DFT results

chalcopyrite GaAgS₂, B_Ga defect, 25% B; LDA; calculated largest gap near EF 1.081 eV; calculated gap between the highest occupied and lowest unoccupied levels 1.081 eV [expt.: undoped GaAgS2 (I-42d): band gap = 2.7 eV]
rubidium potassium gold phosphide (RbK₃Au₂P₂) (space group Pm, No. 6), neutral Rb_Au defect, 32-atom cell; revPBE0; calculated largest gap near EF 2.013 eV; calculated gap between the highest occupied and lowest unoccupied levels 2.013 eV
B5PAs2Sb2 (space group Imm2), neutral Sb vacancy (site 1 of 2), 50-atom cell; N12; calculated largest gap near EF 0.264 eV; calculated gap between the highest occupied and lowest unoccupied levels 0.000 eV
SiSe₂ (space group P2₁/c, No. 14); r2SCAN+rVV10+SOC; calculated largest gap near EF 2.640 eV; calculated gap between the highest occupied and lowest unoccupied levels 2.640 eV [expt.: SiSe2 (phase not stated): band gap = 2.4 eV]
cadmium mercury zinc telluride (CdHgZn₂Te₄) (space group Amm2, No. 38), In_Hg defect, 1 in 4; HSE06; calculated largest gap near EF 0.977 eV; calculated gap between the highest occupied and lowest unoccupied levels 0.000 eV
Si₂CN₄ (space group Aea2, No. 41), Ni_C defect, 12.5% Ni; vdW-DF3-opt1; calculated largest gap near EF 2.773 eV; calculated gap between the highest occupied and lowest unoccupied levels 1.370 eV
tantalum oxide (Ta₂O₅) (space group Pmmn, No. 59), Sb_Ta defect, 25% Sb; LDA; calculated largest gap near EF 1.435 eV; calculated gap between the highest occupied and lowest unoccupied levels 1.435 eV [expt.: Ta2O5 (phase not stated): band gap = 4.0 eV (n-type)]
calcium mercury iodide (Ca₂HgI₄) (space group R3̄m, No. 166), Zn_Hg defect, 1 in 4; HSE06; calculated largest gap near EF 2.685 eV; calculated gap between the highest occupied and lowest unoccupied levels 2.685 eV